DFT results

La3Ag2Al4, slab model of the (001) surface, thickness ≈ 8 Å, indices referred to the ordered cell, Mg substituted for the outermost Al; GAM; D(E) averaged from about 0.2 eV below to about 0.2 eV above EF 1.145 states/eV per atom
NbTe2 in P-6m2, #187, nanosheet, number of layers: 2; r²SCAN+D3(BJ); D(E) averaged from about 0.2 eV below to about 0.2 eV above EF 0.950 states/eV per atom
MgY2Sc in P4mm, (110) surface, 12.4 Å film; SCAN+rVV10; D(E) averaged from about 0.2 eV below to about 0.2 eV above EF 1.604 states/eV per atom
Pt5P2 in C2/c, #15, (001) face, t_film = 3.7 Å; r2SCAN meta-GGA (remark: doubtful); D(E) averaged from about 0.2 eV below to about 0.2 eV above EF 0.478 states/eV per atom
Hf2TiC2 in C2/m, #12; HSE06 hybrid DFT; D(E) averaged from about 0.2 eV below to about 0.2 eV above EF 0.263 states/eV per atom
Co3Ni in Pmmn, #59; r²SCAN+rVV10; D(E) averaged from about 0.2 eV below to about 0.2 eV above EF 0.585 states/eV per atom; spin polarization around the Fermi energy -59.23 %; largest single-site spin moment (m_max) 1.901 Bohr magnetons
V2Al3 in P4132, #213, (001) face, t_film = 6.6 Å; HSEsol; D(E) averaged from about 0.2 eV below to about 0.2 eV above EF 0.613 states/eV per atom
Hf2PtAu in P21/m, #11; BEEF-vdW; D(E) averaged from about 0.2 eV below to about 0.2 eV above EF 0.671 states/eV per atom
Ba2ZnIn in Fm-3m, #225, (110) face, t_film = 5.8 Å; r2SCAN meta-GGA; D(E) averaged from about 0.2 eV below to about 0.2 eV above EF 1.073 states/eV per atom
IrRh2NiAl4 in R-3m, #166; HSE06 hybrid DFT; D(E) averaged from about 0.2 eV below to about 0.2 eV above EF 0.463 states/eV per atom
LaYZn2In2 in P-3m1, #164; DFT (PBEsol); D(E) averaged from about 0.2 eV below to about 0.2 eV above EF 0.619 states/eV per atom; VRH shear modulus G 44.57 GPa; polycrystalline Young's modulus (Hill) 109.5 GPa; elastic stiffness constant C11 141.8 GPa; elastic stiffness constant C12 43.27 GPa; elastic stiffness constant C13 42.96 GPa
MgPd2Cu, slab model of the (110) surface, thickness ~11 Å, Mn replacing the outermost Cu atoms; vdW-DF; D(E) averaged from about 0.2 eV below to about 0.2 eV above EF 0.347 states/eV per atom; largest single-site spin moment (m_max) 4.240 Bohr magnetons
WTiO4 in I41md, (110) surface, 11.9 Å film; OFR2; D(E) averaged from about 0.2 eV below to about 0.2 eV above EF 0.456 states/eV per atom
beta-Ta2N; r²SCAN+SOC; D(E) averaged from about 0.2 eV below to about 0.2 eV above EF 0.319 states/eV per atom
Ni2InGa2 in P-3m1, #164, (0001) face, t_film = 9.7 Å; HSE06 hybrid DFT; D(E) averaged from about 0.2 eV below to about 0.2 eV above EF 0.255 states/eV per atom
TaMoSi2C4 in P3m1, (11-20) surface, 6.3 Å film; r²SCAN+SOC; D(E) averaged from about 0.2 eV below to about 0.2 eV above EF 0.230 states/eV per atom
Sc8PdCu2 in C2/m, #12, (110) face, t_film = 8.9 Å; r2SCAN meta-GGA; D(E) averaged from about 0.2 eV below to about 0.2 eV above EF 1.290 states/eV per atom
HfTiSi in P4/nmm, #129, (101) face, t_film = 9.9 Å; HSEsol+SOC; D(E) averaged from about 0.2 eV below to about 0.2 eV above EF 0.700 states/eV per atom
ordered YTe0.5Se0.5 in P4mm, #99, (110) face, t_film = 14.5 Å; HSE06 hybrid DFT; D(E) averaged from about 0.2 eV below to about 0.2 eV above EF 0.412 states/eV per atom
La2Y2Ge2O in I4/mmm, (100) surface, 11.3 Å film; HSE06 hybrid DFT; D(E) averaged from about 0.2 eV below to about 0.2 eV above EF 0.708 states/eV per atom
Ca5Au4Ge in P4/mmm, #123, (110) face, t_film = 5.0 Å; HISS (remark: doubtful); D(E) averaged from about 0.2 eV below to about 0.2 eV above EF 0.411 states/eV per atom
TaSn in P213; rMS-RPBEl; D(E) averaged from about 0.2 eV below to about 0.2 eV above EF 0.367 states/eV per atom
TiNbGe in I4/mmm, #139; DFT (PBEsol); D(E) averaged from about 0.2 eV below to about 0.2 eV above EF 0.536 states/eV per atom; VRH shear modulus G 41.27 GPa; polycrystalline Young's modulus (Hill) 113.7 GPa; elastic stiffness constant C11 186.2 GPa; elastic stiffness constant C12 180.8 GPa; elastic stiffness constant C13 85.18 GPa
Mg2MnNi3 in P63/mmc, #194, (10-10) face, t_film = 8.4 Å; DFT (PBEsol); D(E) averaged from about 0.2 eV below to about 0.2 eV above EF 0.713 states/eV per atom; spin polarization around the Fermi energy -4.77 %; largest single-site spin moment (m_max) 2.963 Bohr magnetons
GeSeTe in P21/m, #11; r2SCAN meta-GGA; D(E) averaged from about 0.2 eV below to about 0.2 eV above EF 0.040 states/eV per atom
NiAl5 in P4/mmm, (110) surface, 5.9 Å film; DFT (PBEsol) (remark: doubtful); D(E) averaged from about 0.2 eV below to about 0.2 eV above EF 0.485 states/eV per atom
Ni3Sb in I4/mmm, #139; DFT (PBEsol); D(E) averaged from about 0.2 eV below to about 0.2 eV above EF 0.533 states/eV per atom; VRH shear modulus G 80.56 GPa; polycrystalline Young's modulus (Hill) 211.9 GPa; elastic stiffness constant C11 282.9 GPa; elastic stiffness constant C12 153.2 GPa; elastic stiffness constant C13 143.7 GPa
FeCo4Ge in C2/m, #12; HISS; D(E) averaged from about 0.2 eV below to about 0.2 eV above EF 0.209 states/eV per atom; spin polarization around the Fermi energy -3.09 %; largest single-site spin moment (m_max) 3.260 Bohr magnetons
Co2NiAl5 in I4mm, #107, (100) face, t_film = 4.0 Å; v2-sregTM; D(E) averaged from about 0.2 eV below to about 0.2 eV above EF 0.642 states/eV per atom
VCuAl in P4/nmm, #129; SCAN+rVV10; D(E) averaged from about 0.2 eV below to about 0.2 eV above EF 0.511 states/eV per atom
Mg3WRh4 in I4/mmm, #139, (100) face, t_film = 6.5 Å; WC; D(E) averaged from about 0.2 eV below to about 0.2 eV above EF 0.583 states/eV per atom
Ge2Te3 in R-3m, #166, nanosheet, number of layers: 2; r²SCAN+rVV10; D(E) averaged from about 0.2 eV below to about 0.2 eV above EF 0.553 states/eV per atom